Computed values

La8Zn2Ga (C2/m) by r²SCAN → size of the Ga NMR quadrupolar coupling C_Q 7.12 MHz, Ga NQR frequency ν_NQR (highest line) 3.56 MHz
Pt2HfGa (Fm-3m) by r²SCAN → enthalpy of formation -0.90 eV per atom
HfCoZn (Cmcm) by r²SCAN → elastic tensor component C11 249 GPa, elastic tensor component C12 129 GPa, elastic tensor component C13 120 GPa, elastic tensor component C22 230 GPa, elastic tensor component C23 107 GPa, elastic tensor component C33 265 GPa
ScPdAl (P-62m) by r²SCAN → enthalpy of formation -0.88 eV per atom